First-principles data

Ga6N5P in P3m1, under biaxial strain of +3% in the (0001) plane by DFT-PBEsol -> volume 13.2 Å³/atom
Ti3Fe6Sn2C in P-3m1 by DFT (LDA) -> density of states within about 0.4 eV of the Fermi level 0.622 states/eV per atom
TaWN in P3m1 by DFT-PBEsol -> formation energy -0.47 eV/atom
Pb3HfF10 in Pmmm by DFT (LDA) (remark: doubtful: it includes the strain energy of another functional's geometry) -> formation energy -2.94 eV/atom
ordered Cd0.2Zn0.8Se in R3m, -1.5% (0001) biaxial strain, out-of-plane dimension fixed by DFT-PBEsol -> mean distance to the nearest neighbour 2.436 Å, shortest distance from Se to its first shell of neighbours 2.414 Å, longest distance from Se to its first shell of neighbours 2.597 Å
InAlO3 in R32 by SevenNet-0 (machine-learned potential) (remark: without LO-TO splitting) -> highest zone-center phonon frequency 639 cm-1
Lu5Cr2In4 in Pbam by DFT-PBE -> lattice constant a 8.010 Å, lattice constant b 18.28 Å, lattice constant c 3.551 Å
SrCaRu2O6 in P4/mmm by SCAN -> net magnetic moment 0.41 μB/atom